First-principles data

r2SCAN run on cubic SrTiO3, started as Pmmm (remark: doubtful: it includes the strain energy of another functional's geometry) finished: energy relative to the P4mm structure = 0.07 meV/atom
rSCAN run on cubic BaTiO3 (space group Pm-3m, cubic) finished: energy relative to the P4mm structure = 4.46 meV/atom
r2SCAN run on WTeO6 (space group P21/c) (remark: doubtful: it includes the strain energy of another functional's geometry) finished: energy relative to the P4mm structure = -43.92 meV/atom
PBE+U run on 2H-CuInO2 (space group P63/mmc, hexagonal) (remark: doubtful: it includes the strain energy of another functional's geometry) finished: energy relative to the P4mm structure = -426.2 meV/atom
SCAN run on SrHfO3 (space group Amm2, orthorhombic) (remark: doubtful: it includes the strain energy of another functional's geometry) finished: energy relative to the P4mm structure = 0.07 meV/atom
AM05 run on cubic CaTiO3 (space group Pm-3m, cubic) finished: energy relative to the P4mm structure = 7.15 meV/atom
LDA run on Pb2ZrSnO6 (space group R3m) (remark: doubtful: it includes the strain energy of another functional's geometry) finished: energy relative to the P4mm structure = -21.25 meV/atom
PBEsol run on NaBiO2 (space group P63/mmc, hexagonal) (remark: doubtful: it includes the strain energy of another functional's geometry) finished: energy relative to the P4mm structure = 103.8 meV/atom
LDA run on PbZrO3 (space group I4/m, tetragonal) (remark: doubtful: it includes the strain energy of another functional's geometry) finished: energy relative to the P4mm structure = 66.49 meV/atom
rSCAN run on Sr2PbTiO6 (space group I4/m, tetragonal) (remark: doubtful: it includes the strain energy of another functional's geometry) finished: energy relative to the P4mm structure = -54.90 meV/atom
PBEsol run on cubic PbTiO3 (space group Pm-3m), started as Pm-3m finished: energy relative to the P4mm structure = 15.93 meV/atom
PBE run on AgBiO2 (space group R-3m, rhombohedral) (remark: doubtful: it includes the strain energy of another functional's geometry) finished: energy relative to the P4mm structure = -179.5 meV/atom